Computed values

monoclinic (P21/c) ZrO2 with In on 6.25% of the cation sites and Nb on 6.25% of the cation sites, stress-free, one quasi-random Zr28In2Nb2O64 cell | HSE06 hybrid DFT (remark: not checked against measurements) | calculated VBM–CBM gap (counting any defect levels): 4.7 eV
rock salt-type AlN:Ca,Zr (8.33% Ca, 8.33% Zr, relative to all cations), stress-free, one quasi-random Al40Ca4Zr4N48 cell | HSE06 on r2SCAN+rVV10 geometries (remark: this method missed its lab check) | calculated VBM–CBM gap (counting any defect levels): 3.1 eV
wurtzite AlN with Sc on 16.7% of the cation sites, (0001) film at +1% biaxial strain, one quasi-random Al40Sc8N48 cell, lowest unconstrained path found for polarization reversal in 48 formula units | HSE06 on r2SCAN+rVV10 geometries | calculated VBM–CBM gap (at the transition state): 4.7 eV
orthorhombic Pbca (antipolar) Hf₀.₅Zr₀.₅O₂ doped with Ge at a 3.12% cation-site fraction and made O-deficient by uncompensated vacancies on 3.12% of O sites, stress-free, one quasi-random Zr16Hf15GeO62 cell | r2SCAN meta-GGA (remark: not checked against measurements) | calculated VBM–CBM gap (counting any defect levels): 1.6 eV
wurtzite ZnO alloyed with Mg at 8.33% of the cation sites, stress-free, one quasi-random Zn44Mg4O48 cell | DFT (PBEsol) (remark: the same calculation in HSE06 missed its lab check) | calculated VBM–CBM gap (counting any defect levels): 0.9 eV
charge-compensated Gd-doped tetragonal Hf₀.₅Zr₀.₅O₂ (P42/nmc) with Gd on 12.5% of cation sites and vacancies on 3.12% of O sites, clamped to the polar phase's (001) plane at 0% biaxial strain, in its own lowest orientation, one quasi-random Hf14Zr14Gd4O62 cell | HSE06 on r2SCAN+rVV10 geometries (remark: not checked against measurements; the tetragonal cell is distorted, and is tetragonal only on average; 4f levels left out) | calculated VBM–CBM gap (counting any defect levels): 5.5 eV
BaTiO₃ with the perovskite structure, (110) film clamped to the lattice of SrRuO3, space group Amm2 | DD-PBE0 on r2SCAN+rVV10 geometries (remark: not checked against measurements) | calculated VBM–CBM gap: 3.5 eV
rutile TiO₂ codoped with 2 Mg_Ti and 4 Ta_Ti per 12 f.u., lowest arrangement found, stress-free, space group Cmmm | HSE06 on r2SCAN+rVV10 geometries (remark: not checked against measurements) | calculated VBM–CBM gap: 3.8 eV
B1 MgO with 2 substitutional Be on the Mg sublattice per 16-formula-unit supercell, one quasi-random cell, (111) film clamped to the lattice of VN, space group P1 | DD-PBE0 on r2SCAN+rVV10 geometries (remark: not checked against measurements) | calculated VBM–CBM gap: 8.1 eV
wurtzite Al0.75Sc0.25N with Ga on 8.33% of the cation sites, stress-free, one quasi-random Al32Sc12Ga4N48 cell | HSE06 on r2SCAN+rVV10 geometries (remark: this method missed its lab check) | calculated VBM–CBM gap (counting any defect levels): 4.8 eV
(010) 180° DW in polar Pca21-phase HfO₂, with the tetragonal pattern reversed and the polar layers in register, which is locally Pbca, strained across the polar axis by -3% along a and 0% along b | r2SCAN+rVV10 (remark: not checked against measurements) | calculated VBM–CBM gap (of a single domain, on the supercell's k-mesh): 4.9 eV | calculated VBM–CBM gap (with the walls, on the supercell's k-mesh): 4.8 eV | E_VBM − E_VBM(single domain): -0.02 eV | E_c − E_c(single domain): -0.10 eV
wurtzite AlN alloyed with In at 16.7% of the cation sites, (0001) film at +3% biaxial strain, one quasi-random Al40In8N48 cell, lowest unconstrained path found for polarization reversal in 48 formula units | HSE06 on r2SCAN+rVV10 geometries | calculated VBM–CBM gap (at the transition state): 3.6 eV